DFT results

(100)-oriented Si slab with a 2×1 reconstruction and every dimer atom singly terminated by F, one impact of a neutral 25 eV Kr atom, impinging normally, impact parameters 1.31 Å (Si, 2.5 Å below the top) and 0.63 Å (Si, 3.9 Å below the top), slab 0 K, depth below the host's uppermost atom, negative if above / r2SCAN molecular dynamics (remark: one trajectory, not a mean) / instantaneous slab kinetic energy (t = 636.2 fs): 4.77 eV
MoCl4 adsorbed on Mo(321) with a precoverage of 7.2 CH3 nm⁻², slab area 1.11 × 10⁻¹⁴ cm² per cell / rev-vdW-DF2 (remark: the layer rearranges into a higher form than its reference, and a lower one may exist; an adsorbed state may be short-lived; the search may have missed a lower arrangement of the layer) / Bader charge on the adsorbate (net): -1.45 e / change in surface work function after adsorption: 1.04 eV / top harmonic vibrational frequency of the adsorbed species: 293 1/cm